aqueous reaction S(O)2(OH)(OOH) + H16OSi10 (SMILES O[SiH]1[SiH]2[SiH2][SiH]3[SiH2][SiH]([SiH2]2)[SiH2][SiH]1[SiH2]3) → H2SO4 + H16O2Si10 (SMILES O[SiH]1O[SiH]2[SiH2][SiH]3[SiH2][SiH]([SiH2]2)[SiH2][SiH]1[SiH2]3), undissociated molecules at 1 mol/L in pure water, no explicit solvent
functional: PBE0-D3(BJ)/SMD//B3LYP-D4
remark: checked against only a few measurements
Gibbs free energy change for the reaction at 25 °C: -494.2 kJ/mol

tetragonal (P4mm) BaTiO3(001) sandwiched between short-circuited Cr(001) electrodes, 16 cation planes thick, ending in TiO2 below and BaO above, bcc Cr strained to fit the film, abrupt single-domain model, polarized away from the top interface, planes counted from the interface that the polarization points away from
functional: r²SCAN+rVV10
remark: not checked against measurements
mean net Bader charge on the cations of cation layer 7: 1.56 e
mean net Bader charge on the cations of cation layer 8: 2.28 e
mean net Bader charge on the cations of cation layer 9: 1.56 e
mean net Bader charge on the cations of cation layer 10: 2.28 e
mean net Bader charge on the cations of cation layer 11: 1.56 e
mean net Bader charge on the cations of cation layer 12: 2.28 e

amorphous gallium-zinc oxide (1:2 Ga:Zn), O atom (of a hydroxyl; neighbours Zn at 2.01 Å (which has 4 O), Zn at 2.04 Å (4 O), Zn at 2.05 Å (4 O); H at 0.969 Å; 0.97 Å from the defect) at interstitial H (charge +1; as a hydroxyl; nearest metals Zn at 2.4 Å, Zn at 2.5 Å, Zn at 2.6 Å, Zn at 3.2 Å and Zn at 3.2 Å), 1 eV broadening, energy scale calibrated to ZnO's measured peak
functional: r²SCAN with a full core hole
remark: such values missed their lab check; a learned potential made the glass
E_onset (O K-edge, σ = 0.25 Mb): 533.61 eV
intensity-weighted mean energy of the O K-edge absorption (528–548 eV): 539.52 eV
photon energy of the 1st of 3 absorption maxima at the oxygen K edge: 536.0 eV
position of the 2nd of 3 oxygen K-edge absorption peaks: 540.6 eV
O K-edge XAS peak energy E_peak (3rd of 3): 547.0 eV

amorphous gallium-zinc oxide (1:5 Ga:Zn), O atom (bonded to 2 Ga and 1 Zn; 3.98 Å from the defect) at interstitial H (charge -1; as H on metal; nearest metals Zn at 1.7 Å, Zn at 1.8 Å, Zn at 2.9 Å, Zn at 3.0 Å and Ga at 3.1 Å)
functional: DFT (r2SCAN)
remark: such values missed their lab check; a learned potential made the glass; usually not the lowest form at this charge
nuclear quadrupole coupling constant C_Q of ¹⁷O: 5.08 MHz
quadrupolar asymmetry parameter ηQ: 0.62

Al2O3(0001) (α phase, bare surface), reaction Al* + 3 HCl(g) + PEt3(g) → Al vacancy holding 3 H + AlCl3(PEt3)(g) at a top Al atom (originally bonded to 3 O), 1.37 nm² cell
functional: RPBE//r²SCAN+rVV10
remark: not checked against measurements
overall ΔE per removed atom: -2.50 eV

amorphous indium-zinc oxide (2:1 In:Zn), O atom (bonded to 3 In and 1 Zn; 2.86 Å from the defect) at an O vacancy (charge +2; the missing O was bonded to 2 In and 1 Zn; nearest metals Zn at 1.5 Å, In at 2.1 Å, Zn at 2.7 Å, In at 2.9 Å and Zn at 3.1 Å)
functional: DFT (r2SCAN)
remark: not checked against measurements; a learned potential made the glass; without the cell's charged background, about 0.2 eV higher per unit of positive charge; with the core hole its sign may differ
initial-state contribution to the O 1s binding energy shift from the average over O atoms in the defect-free film: -0.41 eV
ΔEB(O 1s, initial state) with respect to the same site in the defect-free cell: -0.06 eV

TaN (P-6m2), free-standing 0.72 nm thick (0001) film, 5 atomic layers, both faces Ta-terminated, with 6.7 H atoms/nm² adsorbed in an ordered layer on the top face
functional: DFT (r2SCAN)
remark: this method missed its lab check on elements' work functions; magnetic here, unlike the bulk, perhaps spuriously; not relaxed again in its lowest spin state
work function Φ averaged over both faces: 5.02 eV

hydroxylated monoclinic HfO2(-111), with 2.3 terminal OH and 2.3 bridging OH per nm², O atom (in Br2HHfO; bonded to H and Hf, and to Hf of the surface) of the adsorbed product of the step O-HfBr3* + H2O → O-HfBr2(OH)* + HBr (earlier: HfBr4 binds at O-H and loses Br as HBr), coverage 0.76 per nm²
functional: PBEsol ΔSCF on r²SCAN+rVV10 geometries
remark: its lab check passed, but had no case like this; the product may have lower forms
O 1s binding energy (referenced to the vacuum level of the adsorbate-free surface, calibrated to one measured line): 536.77 eV
O 1s chemical shift referenced to the substrate's own O 1s line: 1.43 eV

GeO2/Ge(001) interface, Ge atom (bonded to 2 O at 1.75 to 2.04 Å and 2 Ge at 2.43 to 2.45 Å; 2.5 Å from the defect's centre; 1.0 Å into the Ge from the interface) at interstitial H (charge +1; 0.1 Å into the amorphous GeO2 from the interface) in a stack
functional: r²SCAN ΔSCF on HSE06 geometries
remark: atoms' shifts narrowly missed their lab check; one small model of the interface
Ge 2p core-level shift relative to the same atom in the defect-free structure: 0.68 eV

amorphous In-Ga-Zn-O (In:Ga:Zn = 10:1:1), O atom (bonded to 3 In and 1 Ga; 3.84 Å from the defect) at interstitial H (charge -1; as a hydroxyl; nearest metals In at 2.7 Å, In at 2.8 Å, In at 2.8 Å, In at 3.0 Å and In at 3.0 Å)
functional: DFT (r2SCAN)
remark: such values missed their lab check; a learned potential made the glass; metals trap two of the electrons, and in HSE06 such forms are almost never as stable as charge +1; includes a lasting rearrangement of the glass
nuclear quadrupole coupling constant C_Q of ¹⁷O: 3.00 MHz
quadrupolar asymmetry parameter ηQ: 0.17

interstitial Rh in a-C:H (36 at.% H), charge 0, mean over cells' lowest sites
functional: DFT (r2SCAN)
remark: this method missed its lab check; the glass is a bond-switching model
nearest-neighbor distance of Rh: 2.06 Å

amorphous In-Ga-Zn oxide (In:Ga:Zn = 2:1:3), O atom (bonded to 1 In, 1 Ga and 1 Zn; 2.66 Å from the defect) at interstitial H (charge -1; as H on metal; nearest metals Zn at 1.7 Å, Zn at 1.8 Å, Zn at 1.9 Å, Ga at 3.5 Å and In at 3.5 Å)
functional: HSE06 on r²SCAN geometries
remark: such values missed their lab check; a learned potential made the glass; usually not the lowest form at this charge; includes a lasting rearrangement of the glass
nuclear quadrupole coupling constant C_Q of ¹⁷O: 5.12 MHz